DFT results

Ag2LaO4 in I41/a, neutral He in an interstitial position (He_i), 28 atoms/cell by DFT-PBEsol -> mean density of states in a window of roughly ±0.4 eV centred on E_F 0.464 states/eV per atom
Ta2NiS6, neutral S vacancy (VS) (next to 1 Ni) in a sheet, 27 atoms/cell by DFT (LDA) -> mean density of states in a window of roughly ±0.4 eV centred on E_F 0.301 states/eV per atom, spin polarization ratio near the Fermi energy 0.34 %, largest local spin magnetic moment μ_spin 0.237 μ_B
Hf2Sb in I4/mmm, substitutional Bi on the Sb site (BiSb), 1 out of 16 by vdW-DF2 -> mean density of states in a window of roughly ±0.4 eV centred on E_F 0.720 states/eV per atom
In8Zr3Hf3 in Amm2 by DFT (r2SCAN) -> mean density of states in a window of roughly ±0.4 eV centred on E_F 0.599 states/eV per atom, energy relative to the composition-weighted average of Hf3In4 and Zr3In4 in their P4/mbm forms -10.40 meV per atom
Ca6O5F in C2/m, substitutional Cl on the O site (ClO) (site 3 of 3), 1 out of 15 by DFT (LDA) -> mean density of states in a window of roughly ±0.4 eV centred on E_F 0.226 states/eV per atom
Ti5GeSi2 in Ama2 by r2SCAN+rVV10 -> mean density of states in a window of roughly ±0.4 eV centred on E_F 0.639 states/eV per atom
Ru7Rh5 in P-6m2, Au substituting for Rh (next to 9 Rh and 3 Ru), 6.67% Au by WC -> mean density of states in a window of roughly ±0.4 eV centred on E_F 1.062 states/eV per atom
AgAuTi4 in P4/mmm, neutral Ag antisite on the Ti site (AgTi) (next to 4 Ag and 8 Ti), 24 atoms/cell by DFT-PBEsol -> mean density of states in a window of roughly ±0.4 eV centred on E_F 0.829 states/eV per atom
luzonite (Cu3AsS4), substitutional Al on the Cu site (AlCu) (site 1 of 2), 1 out of 12 by WC -> mean density of states in a window of roughly ±0.4 eV centred on E_F 0.302 states/eV per atom
Sc6In2O in Fm-3m by DFT (r2SCAN) -> mean density of states in a window of roughly ±0.4 eV centred on E_F 1.027 states/eV per atom
Sc5Si3 in P63/mcm, substitutional Pb on the Si site (PbSi), 1 out of 12 by DFT-PBEsol -> mean density of states in a window of roughly ±0.4 eV centred on E_F 0.706 states/eV per atom
Al2FeB2 in P4/mbm, neutral Al antisite on the Fe site (AlFe), 40 atoms/cell by DFT (r2SCAN) -> mean density of states in a window of roughly ±0.4 eV centred on E_F 0.271 states/eV per atom, spin polarization ratio near the Fermi energy -3.98 %, total spin moment m_s of the cell 3.963 μ_B, largest local spin magnetic moment μ_spin 0.995 μ_B